When tetragonal TaRu (-1.5% uniaxial strain along [001]) is calculated with r²SCAN, the reflectivity at 589 nm is 48.49 %, the optical constant n at 589 nm is 3.909, the extinction coefficient κ (λ = 589 nm) is 2.502, the optical constant n at 193 nm is 1.540 and the extinction coefficient κ (λ = 193 nm) is 3.374.